Crystal, System, Theory, Vertical height h between the lowest and highest atoms [Å], Average displacement of first-nearest-neighbor atoms away from the defect site [Å], Maximum atomic displacement in the host lattice [Å]
WSTe, "neutral antisite sulfur on the tellurium sublattice in a sheet, 36-atom simulation cell", r2SCAN, 3.501, -0.021, 0.121